Simulation summary

## YbSn3 (Pm-3m), (111) surface, 5.3 Å film
r2SCAN meta-GGA results
mean NN distance: 3.226 angstrom
separation of the film's two opposite outermost atomic planes: 2.941 angstrom
shortest interatomic contact: 3.196 angstrom

## HfTi2Al2 (100) surface (P4/mbm), 7.4 Å film
r2SCAN meta-GGA results
mean NN distance: 2.696 angstrom
separation of the film's two opposite outermost atomic planes: 6.098 angstrom
shortest interatomic contact: 2.611 angstrom